With r2SCAN meta-GGA, we obtain for nitrogen-site bismuth in Ta4N3 [#139] (ordered-vacancy NaCl-type structure, most stable of the symmetry-inequivalent sites) (remark: not checked against measurements; the ideal crystal is unstable in this method) a solution energy of Bi relative to bulk Bi and N2 of 12.18 eV.

With PBEsol on HSE06 geometries, we obtain for Nb on Al's site in alpha-Al2O3 [R-3c] (charge -1, spin 3/2, about C3 symmetry, nucleus: Al with 6 O at 1.84 to 2.01 Å, 3.52 Å from the atom with the most spin, mean of 3 alike) (remark: the isotropic part lacks core polarization) an isotropic hyperfine parameter a for ²⁷Al of 8.89 MHz and a ²⁷Al anisotropic hyperfine constant b (A∥ = a + 2b) of 0.69 MHz.

Calculations on the reaction CH2C(O)O* + O* → CHC(O)O* + OH* on Rh(100) with optB88-vdW//rev-vdW-DF2 (remark: the same calculation in rev-vdW-DF2 missed its lab check) yield a reaction barrier referenced to the separately adsorbed reactants of 1.34 eV.

Calculations on wurtzite GaN co-doped with Ca (16.7% of cation sites) and Zr (16.7% of cation sites) ((0001) film, in-plane biaxial strain +2%, a single quasi-random Ga32Ca8Zr8N48 configuration) with r2SCAN+rVV10 yield a mean BEC of Ga perpendicular to c of 2.77 e, an average Born effective charge of Ga along the c axis of 2.81 e, a mean BEC of Ca perpendicular to c of 2.16 e, an average Born effective charge of Ca along the c axis of 2.33 e, a mean BEC of Zr perpendicular to c of 3.78 e and an average Born effective charge of Zr along the c axis of 4.25 e.